DFT results

Within DFT (PBEsol), Sr3SiSe (P3m1, no. 156) (4 GPa) is found to have a V/N of 29.2 Å^3/atom. Ga3AlSbPAs2 (Pm, no. 6) was studied in DFT (PBEsol), where its V/N equals 23.4 Å^3/atom. In2Al2PSb3 (P3m1, no. 156) was studied in PET-OMAD-S (machine-learned potential), where its V/N equals 29.4 Å^3/atom. InScSe3 (P63/mmc, no. 194) was studied in DFT (PBE), where its V/N equals 27.3 Å^3/atom. Within r2SCAN meta-GGA, phenacite-type Ge3N4 is found to have a V/N of 12.3 Å^3/atom. NbTi3O8 (P63mc) was studied in DFT (PBEsol), where its V/N equals 11.6 Å^3/atom. Zr2CN (P4/mmm, no. 123) (+1.2% (001) biaxial strain) was studied in SevenNet-l3i5 (machine-learned potential), where its V/N equals 13.0 Å^3/atom. Ta3VO10 (Pm, no. 6) was studied in PET-OMat-S (machine-learned potential), where its V/N equals 13.7 Å^3/atom. W3MoS4Se4 (Pm, no. 6) was studied in PBE+D3(BJ), where its V/N equals 18.6 Å^3/atom. CuBiO2 (P3m1, no. 156) (16 GPa) was studied in MACE-MPA-0 (machine-learned potential), where its V/N equals 13.7 Å^3/atom. Within DFT (PBE), TaWMo2P4 (P-6m2, no. 187) is found to have a V/N of 18.3 Å^3/atom. Si3As4 (I-43d, no. 220) was studied in PET-OMat-S (machine-learned potential), where its V/N equals 21.7 Å^3/atom.